First-principles data

Calculations on one CO molecule in vitreous As₂Se₃ (transition state at a single cell's bottleneck: centre to nearest atom of the empty glass 2.27 Å, shortest guest–glass separation C···As 2.84 Å) with r2SCAN+rVV10 (remark: a learned potential made the glass; one of the path's saddles is unconfirmed, so the barrier may be too low; a lower path may be missing) yield a largest harmonic wavenumber of the guest species with the host immobilized of 2060 cm⁻¹, a harmonic vibrational frequency of the guest's 2nd highest mode with the glass atoms frozen of 240 cm⁻¹, a 3rd largest harmonic wavenumber of the guest species with the host immobilized of 160 cm⁻¹, a 4th highest guest harmonic frequency in the frozen-host approximation of 160 cm⁻¹ and a 5th highest guest harmonic frequency in the frozen-host approximation of 150 cm⁻¹.